At the r²SCAN level, ScZrPd3 in C2/m, monoclinic shows an unscreened plasma frequency of 3.28 eV, a v_F,rms of 3.79 ×10⁵ m/s, an interconnect figure of merit ρλ of 19.6 ×10⁻¹⁶ Ω m², an ω_p,min of 2.92 eV, a largest principal value of ω_p of 3.75 eV and a figure of merit ρλ along the optimal transport axis of 17.0 ×10⁻¹⁶ Ω m².

According to r²SCAN, Mg16AuAl12 in Cm, monoclinic has an elastic constant C11 of 104 GPa, an elastic constant C12 of 31.7 GPa, an elastic constant C13 of 34.2 GPa, an elastic constant C22 of 88.2 GPa, an elastic constant C23 of 46.3 GPa and an elastic constant C33 of 87.5 GPa.

At the r²SCAN level, ScAg4 in I4/mmm, tetragonal shows a λ at the reflectance dip of 600 nm and a reflectance R(λ_dip) of 50 %.

According to r2SCAN+rVV10, C10H18O4S2 in P2_1/c, monoclinic has a S 3p orbital occupancy per atom of 1.9 and a centre of gravity of the occupied S 3p states with respect to the top of the valence band of -6.60 eV.

According to r²SCAN, MoCoSi in Pnma has a bulk modulus B of 250 GPa.

According to r²SCAN, BiInMoO6 in P-31c has a band gap pressure coefficient of -42.5 meV/GPa, a theoretical bandgap volume deformation potential α_V of 5.27 eV, a theoretical derivative of the smallest direct gap with respect to ln V of 5.40 eV and a B of 124 GPa.

At the r2SCAN+rVV10 level, Sn2GeI6 in P-31m, trigonal shows a Sn 5s orbital occupancy per atom of 2.0, a centre of gravity of the occupied Sn 5s states with respect to the top of the valence band of -5.40 eV, a Sn 5p orbital occupancy per atom of 1.7, a Ge 4s orbital occupancy per atom of 2.0, a centre of gravity of the occupied Ge 4s states with respect to the top of the valence band of -6.77 eV and a Ge 4p orbital occupancy per atom of 1.8.

At the r2SCAN+rVV10 level, Zr2GaTe in Cmcm shows an elastic constant C11 of 170 GPa, an elastic constant C12 of 32.3 GPa, an elastic constant C13 of 75.0 GPa, an elastic constant C22 of 61.4 GPa, an elastic constant C23 of 30.5 GPa and an elastic constant C33 of 190 GPa.

At the r²SCAN level, Ba4SrTa3O12 in Im-3m shows an enthalpy of formation of -3.2 eV/atom.

At the r²SCAN level, Pd6Au5Al in Cmmm shows a NN Pd–Al separation of 2.64 Å and a NN Pd–Au separation of 2.71 Å.

At the r²SCAN level, Ni2Au3Zn4 in C2/m shows a Ni-3d N(E_F) per eV per Ni atom of 0.53, an Au-5d N(E_F) per eV per Au atom of 0.063 and a Zn-3d N(E_F) per eV per Zn atom of 0.007.

At the r²SCAN level, Ag2Cr3TaS8 in P2/m, monoclinic shows a NN Cr–S separation of 2.38 Å, a NN Ta–S separation of 2.44 Å and a NN Ag–S separation of 2.69 Å.